We ran rev-vdW-DF2 on the splitting of surface-bound CH3OH into surface-bound CH2OH and one H adatom on Ru(0001) with C6H5C2H5 preadsorbed at an areal density of 1.3 nm⁻² (1.59 nm² cell, PhEt: ethylbenzene) (remark: not checked against measurements) and found that its reaction energy at infinite separation of the adsorbed species is -0.29 eV.